Computed values

[r2SCAN+SOC] TiPt5P (P4/mmm), Zr substituting for Ti, 1-in-4 replacement: density of states within about 0.4 eV of the Fermi level = 0.535 states/eV per atom
[DFT-PBEsol] SnO, N substituting for O in a sheet, x_N = 12.5%: density of states within about 0.4 eV of the Fermi level = 0.252 states/eV per atom
[DFT-HSE06] TiIrCuAl (F-43m), neutral antisite Ti on the Al sublattice, 32 atoms/cell: density of states within about 0.4 eV of the Fermi level = 0.527 states/eV per atom
[N12] Ni3C (R-3c), S substituting for C, 1 in 8: density of states within about 0.4 eV of the Fermi level = 0.576 states/eV per atom
[optB88-vdW] Sr3PtSn3 (P-1), Al substituting for Sn (next to 1 Pt and 1 Sn), 1-in-12 replacement: density of states within about 0.4 eV of the Fermi level = 0.483 states/eV per atom
[DFT-PBEsol] LaY3Bi2AsTe (C2/m): density of states within about 0.4 eV of the Fermi level = 0.336 states/eV per atom, energy of mixing from La4Bi2AsTe and Y4Bi2AsTe in the P2/m structure = 23.75 meV/atom
[DFT-r2SCAN] Cs2WOBr3Cl2 (Fmm2) (remark: doubtful: the average over energy may be far from the value at the Fermi level itself, and can even change the other way): density of states within about 0.4 eV of the Fermi level = 0.292 states/eV per atom
[AM05] SrMg4AgZn2 (R-3m), Au substituting for Ag, 1-in-4 replacement: density of states within about 0.4 eV of the Fermi level = 0.430 states/eV per atom
[DFT-PBEsol] Co2AgCu (I4/mmm), Pd substituting for Cu, 1-in-9 replacement: density of states within about 0.4 eV of the Fermi level = 1.140 states/eV per atom, spin polarisation near the Fermi level = -73.60 %, net spin moment of the cell = 31.07 μB, largest spin moment on one atom = 1.750 μB
[DFT-PBEsol] Hf2Pt9Zn (P4/mmm), Zr substituting for Hf, 1-in-8 replacement: density of states within about 0.4 eV of the Fermi level = 0.503 states/eV per atom
[DFT-PBEsol] CuGe2P3 (Imm2), neutral Cu vacancy, 30-atom cell: density of states within about 0.4 eV of the Fermi level = 0.137 states/eV per atom
[DFT-HSE06] VNi2Al (P4/mmm), neutral Al-on-Ni antisite, 32-atom cell: density of states within about 0.4 eV of the Fermi level = 0.608 states/eV per atom
[DFT-HSE06] BaIr2BP (I4mm), C substituting for B, 1-in-5 replacement: density of states within about 0.4 eV of the Fermi level = 0.161 states/eV per atom
[DFT-PBEsol] Ir7Zn (Fm-3m), neutral C interstitial, 32 atoms/cell (remark: doubtful): density of states within about 0.4 eV of the Fermi level = 0.759 states/eV per atom
[DFT-HSE06] AuIn3SnSb (Pmm2), Ga substituting for Sn, 1 in 4: density of states within about 0.4 eV of the Fermi level = 0.400 states/eV per atom
[r2SCAN+rVV10+SOC] Sr2Ir3AuGa4 (C222), Pb substituting for Ga (site 1 of 3), 1 in 12: density of states within about 0.4 eV of the Fermi level = 0.471 states/eV per atom
[DFT-r2SCAN] IrAlO4 (P21/c): density of states within about 0.4 eV of the Fermi level = 0.341 states/eV per atom
[DFT (LDA)] Pd2AuZn3 (P4/mmm), neutral antisite Au on the Pd sublattice, 24 atoms/cell: density of states within about 0.4 eV of the Fermi level = 0.302 states/eV per atom
[DFT-r2SCAN] Mg6LaCu2 (P4/mmm), Cd substituting for Mg (site 2 of 3), 1-in-24 replacement: density of states within about 0.4 eV of the Fermi level = 0.501 states/eV per atom
[DFT-HSE06] VNbCSn (P-6m2), neutral Nb monovacancy, 32 atoms/cell: density of states within about 0.4 eV of the Fermi level = 0.452 states/eV per atom
[DFT (LDA)] In2Se (P63/mmc) (remark: doubtful): density of states within about 0.4 eV of the Fermi level = 0.285 states/eV per atom
[DFT-HSE06] AlB2-type VB2 (P6/mmm), Ga substituting for B, 1-in-16 replacement: density of states within about 0.4 eV of the Fermi level = 0.289 states/eV per atom
[DFT-HSE06] Ir2AgZn9 (P4/mmm), Cd substituting for Zn (site 1 of 4), 1-in-36 replacement: density of states within about 0.4 eV of the Fermi level = 0.230 states/eV per atom
[DFT-PBEsol] Hf3Si2 (P4/mbm), Pd substituting for Si, 12.5% Pd: density of states within about 0.4 eV of the Fermi level = 0.738 states/eV per atom
[optPBE-vdW] Sn3Ge4 (P-1), neutral Sn interstitial, 28 atoms/cell: density of states within about 0.4 eV of the Fermi level = 0.155 states/eV per atom
[rev-vdW-DF2] Rh7In3 (P-1), neutral In monovacancy (next to 12 Rh), 30 atoms/cell: density of states within about 0.4 eV of the Fermi level = 1.191 states/eV per atom
[r2SCAN+SOC] LaRuNiGa2 (P4/nmm): density of states within about 0.4 eV of the Fermi level = 0.655 states/eV per atom
[DFT-PBEsol] SnSi3 (P3m1), neutral Si monovacancy (site 4 of 9), 36 atoms/cell: density of states within about 0.4 eV of the Fermi level = 0.206 states/eV per atom
[SG4] VPt4Pd2 (C2/m), neutral V-on-Pt antisite (next to 3 Pd, 8 Pt and 1 V), 28-atom cell: density of states within about 0.4 eV of the Fermi level = 0.994 states/eV per atom
[DFT-PBEsol] Hf2PdNi3Al2 (P-4m2), neutral antisite Al on the Hf sublattice, 32 atoms/cell: density of states within about 0.4 eV of the Fermi level = 0.595 states/eV per atom
[DFT-HSE06] Y2Fe2CSi2 (C2/m), Sn substituting for Si, 1 in 8: density of states within about 0.4 eV of the Fermi level = 0.314 states/eV per atom
[DFT-HSE06] MnCo2Ge (Fm-3m), As substituting for Mn, 25% As: density of states within about 0.4 eV of the Fermi level = 0.319 states/eV per atom, spin polarisation near the Fermi level = -6.91 %, net spin moment of the cell = 19.56 μB, largest spin moment on one atom = 3.821 μB